Simulation summary

Crystal, Space group, Functional, Result
Sn₅TeSe₅, C2/m, r²SCAN+rVV10, DOS(E_F) (with SOC) 0.42 per eV per atom
La2Pt3AlSn4, P-4m2, r²SCAN, DOS(E_F) (with SOC) 0.35 per eV per atom
BaAu₂GaSi, P4/nmm, r²SCAN, DOS(E_F) (with SOC) 0.46 per eV per atom
Ta₃RuRh₂, Imma, r²SCAN, DOS(E_F) (with SOC) 0.85 per eV per atom; cohesion energy calculated with SO coupling 6.96 eV per atom
Sr₂Pt₂Cu, Immm, r²SCAN, DOS(E_F) (with SOC) 0.33 per eV per atom
ScTi₂Ta, P4/mmm, r²SCAN, DOS(E_F) (with SOC) 1.09 per eV per atom; cohesion energy calculated with SO coupling 5.11 eV per atom
BiZrGe₂O₈, I4̄m2, r²SCAN, DOS(E_F) (with SOC) 0.19 per eV per atom
AcAg₂, P6/mmm, r²SCAN, DOS(E_F) (with SOC) 0.55 per eV per atom
Pt₂BiTe, P6̄m2, r²SCAN, DOS(E_F) (with SOC) 0.60 per eV per atom
Ba₂CaGa₃Sn₄, P4̄m2, r²SCAN, DOS(E_F) (with SOC) 0.47 per eV per atom
Na₂TaVSe₄, P6̄m2, r²SCAN, DOS(E_F) (with SOC) 0.12 per eV per atom
Hf₆MoPt, I4/mmm, r²SCAN, DOS(E_F) (with SOC) 1.05 per eV per atom